Within r²SCAN, GdWRu4Si3 (space group P4/nmm) is found to have a calculated band gap of 0.00 eV. Within GW (G0W0@r²SCAN), LuHf2TaO8 (space group P2) is found to have a calculated band gap of 6.06 eV. barium thioaluminate (space group Fddd) was studied in r²SCAN, where its calculated band gap equals 4.08 eV. When BaAl2S4 (cubic, Pa-3) is measured, the band gap is 4.1 eV. CsBaAcCl6 (space group P-6) was studied in GGA-PBE, where its calculated band gap equals 4.87 eV.